Calculated properties

At the r²SCAN level, a (110) film of Sc5GeS4 (about 12 Å thick ({210} on the underlying cubic axes), with Lu for the outermost Sc) shows a theoretical bandgap energy of 0.0 eV.

According to BEEF-vdW, Ti incorporated on the Cd sublattice in wurtzite cadmium selenide (P6$_{3}$mc, No. 186) (Ti doping level: 5.56%) (remark: doubtful: the moment doesn't fit the electron count, so bands are partly filled on this k-mesh) has a total magnetization of the cell of 1.752 μ_B and a maximum local spin moment of 1.364 μ_B.

At the HSEsol level, the (001) surface of Ti5NbAl6 (Immm) (5.9 Å film) shows a density of states within about 0.2 eV of the Fermi energy of 0.777 states/eV per atom.

According to HISS, Cd incorporated on the Ti sublattice in CsCl-type TiRu (site fraction 1/16) has a density of states within about 0.4 eV of the Fermi energy of 0.173 states/eV per atom.

According to SCAN+rVV10, Re incorporated on the Ti sublattice in cubic Laves phase TiCo$_{2}$ (Re doping level: 25%) has a density of states within about 0.4 eV of the Fermi energy of 1.045 states/eV per atom, a spin polarisation near the Fermi level of -30.96 %, a total magnetization of the cell of 10.33 μ_B and a maximum local spin moment of 1.485 μ_B.

At the r²SCAN level, the (001) surface of CeSF (P4/nmm) (13.8 Å film) shows a workfunction of 5.0 eV.

At the r²SCAN level, quaternary Heusler MnRhCoSn shows a volume of 14 Å3/atom.

At the HSE06+D3 level, a sheet of Sn2S3Se (C2/m) (2 layers) shows an E$_{vac}$ − E$_{CBM}$ of 4.9 eV.